First-principles data

r²SCAN gives N3V2Zr2 (space group C2/m, #12) a formation energy per atom of -1.53 eV/atom.
r²SCAN gives TmV3O9 (space group C2/c) a formation energy per atom of -2.84 eV/atom.